Computed values

| Formula | Case | Method | Distance between the H and O atoms that become bonded in the reaction [Å] | MBO(H–O) for the bond formed during the reaction |
|---|---|---|---|---|
| pre-reaction complex of the gas-phase protolysis Hf(CH3O)4 + N2H4 → Hf(NH2NH)(CH3O)3 + CH3OH | singlet state | ωB97X-D3(BJ) | 2.12 | 0.04 |